Ti4SnSiC2 in No. 187, -1% axial strain in the [11-20] direction by r2SCAN -> density of states within about 0.2 eV of the Fermi energy 0.395 states/eV per atom, strain energy E_s 1.134 meV atom⁻¹, σ_uniaxial (tensile > 0) -2.612 GPa
A15 V3Sn in No. 223, (111)-plane biaxial strain: -0.5% by HSE06 -> density of states within about 0.2 eV of the Fermi energy 0.807 states/eV per atom, strain energy E_s -0.106 meV atom⁻¹, mean in-plane stress (negative in compression) -0.048 GPa